{"formula": "hexagonal close-packed titanium", "case": "biaxially strained by +1.6% in the (0001) plane", "xc": "WC", "near-Fermi-level density of states (DOS, window half-width ≈ 0.2 eV) [states/eV per atom]": 1.071, "average v_F [10⁵ m/s]": 2.736, "E_strain [meV/atom]": 5.539, "average in-plane stress (tensile positive) [GPa]": 3.337}